Simulation summary

| compound | symmetry | functional | nearest neighbours (Fe–Rh) [Å] | nearest neighbours (Rh–Rh) [Å] | nearest neighbours (Nb–Rh) [Å] |
|---|---|---|---|---|---|
| tetragonal Rh$_9$FeNb$_2$ | P4/mmm, #123 | r2SCAN | 2.69 | 2.69 | 2.70 |